formula	case	theory	remark	energy relative to AbA BcB stacking [meV per unit cell]
bilayer of WSSe (S-W-Se from the bottom) on WSSe (Se-W-S from the bottom) midway between AbA BcB and AbA CaC stacking	at +4% biaxial strain, sites lettered from the bottom, anions in capitals	HSE06-D3(BJ) on r2SCAN+rVV10 geometries	not checked against measurements; sensitive to the layer spacing, which this method didn't relax	29.19